First-principles data

Within LDA, TiCoAl2 (P4/mmm) is found to have an average DOS within approximately ±0.4 eV of the Fermi level of 0.767 states/eV per atom.
Within GAM, the (100) surface of CdHg4STe4 (Imm2) (9.0 Å film) (remark: doubtful: it includes the strain energy of another functional's geometry) is found to have a surface energy γ of 0.10 J m⁻².
Within PBEsol, tetragonal Ti3FeCoIr (#139) is found to have a ΔHf of -0.59 eV per atom.
A sheet of monoclinic Hf5S6Se4 (#12) (1 layer) was studied in rVV10, where its hole conductivity effective mass (directional harmonic mean) equals 0.221 m₀.